Computed values

1. LaScS3 in Pnma: r²SCAN + spin-orbit coupling undoped Seebeck coefficient (900 K) 323 μV/K
2. AgCuZrTe3 in C2/m: HSE06 + spin-orbit coupling undoped Seebeck coefficient (best conducting, 900 K) 8 μV/K
3. Ge5As2Te8 in P-3m1: HSE06 + spin-orbit coupling undoped Seebeck coefficient (a, 600 K) 119 μV/K, undoped Seebeck coefficient (a, 900 K) 87 μV/K
4. SiAs4Te7 in P-3m1: r²SCAN + spin-orbit coupling (remark: The undoped crystal's own electrons and holes change the coefficient by 10 μV/K or more up to 10¹⁹ per cm³ at 300 K, up to 10²⁰ at 600 K and up to 10²⁰ at 900 K, and the second set's often at heavier doping and lower temperature too. Those values, of which some even have their sign reversed, hang on the gap, and on giving electrons and holes the same relaxation time. r2SCAN usually makes a gap too narrow. HSE06 gives these bands a gap of 0.17 eV) undoped Seebeck coefficient (300 K) 94 μV/K, undoped Seebeck coefficient (600 K) 4 μV/K
5. Au2HfTe3 in C2/m: HSE06 + spin-orbit coupling undoped Seebeck coefficient (best conducting, 900 K) -56 μV/K, undoped Seebeck coefficient (second, 900 K) -23 μV/K
6. BiAsSe3 in P21/m: HSE06 + spin-orbit coupling undoped Seebeck coefficient (300 K) -430 μV/K
7. Y4C7 in P2_1/c: r²SCAN + spin-orbit coupling (remark: The undoped crystal's own electrons and holes change the coefficient by 10 μV/K or more up to 10¹⁹ per cm³ at 900 K, and the second set's often at heavier doping and lower temperature too. Those values hang on the gap, and on giving electrons and holes the same relaxation time. r2SCAN usually makes a gap too narrow. HSE06 gives these bands a gap of 1.19 eV) undoped Seebeck coefficient (third, 900 K) -5 μV/K
8. SrSnTa2O7 in I-4m2: HSE06 + spin-orbit coupling undoped Seebeck coefficient (a, 600 K) -495 μV/K